First-principles data

We ran PET-OMat-S (machine-learned potential) on Ge1 In1 Zr2 (P4/mmm, no. 123) and found that its average volume per atom is 20.7 Å³/atom. We ran DFT-PBEsol on Ag2 Bi1 In5 Ni2 (P3m1, no. 156) (under an applied pressure of 0.5 GPa) and found that its average volume per atom is 20.5 Å³/atom. When Ca1 Ge1 In2 O6 (R-3, no. 148) is calculated with DFT-r2SCAN, the average volume per atom is 13.3 Å³/atom. We ran DFT-PBEsol on Al2 Ga2 N7 Sc3 (R3m, no. 160) (uniaxial strain ε = -1.2% along [11-20]) and found that its average volume per atom is 9.8 Å³/atom.